First-principles data

- TiZrHf2O8 in Pmm2, +2% biaxial strain in the (001) plane: PBEsol CBM effective mass 1.17 mₑ